Computed values

Calculations on Ti4Ni3 (No. 191) with hybrid DFT (HSE06) yield a mean density of states in a window of roughly ±0.2 eV centred on EF of 0.637 states/eV per atom.

With PET-MAD-S 1.6 (machine-learned potential), we obtain for CsAuZnTe2 (Cmme) a B0 of 19 GPa.